Crystal; Symmetry; System; Method; Remark; Result
wurtzite CdSe; P63mc, No. 186; N_Se center; DD-RSH-CAM; -; "closest nitrogen–selenium distance, charge state +3 1.73 Å; N displacement from the ideal lattice site, charge state +3 2.30 Å; closest nitrogen–selenium distance, charge state +2 1.81 Å; N displacement from the ideal lattice site, charge state +2 1.36 Å; closest nitrogen–cadmium distance, charge state 0 2.17 Å; N displacement from the ideal lattice site, charge state 0 0.46 Å"
monoclinic As2Se3; C2/m, No. 12; N_Se center, 4i site, CN = 3 (As), mean d = 2.59 Å; HSE06; this charge state isn't settled; "closest nitrogen–selenium distance, charge state +2 1.77 Å; N displacement from the ideal lattice site, charge state +2 3.22 Å; closest nitrogen–arsenic distance, charge state -1 1.91 Å; N displacement from the ideal lattice site, charge state -1 0.82 Å"